DFT results

formula & space group & case & theory & DOS within ~0.2 eV of E_F [states/eV per atom] \\
\hline
HfZr3C4 & Pm-3m & +2% uniaxial strain along [111], other dimensions held & LAK & 0.097 \\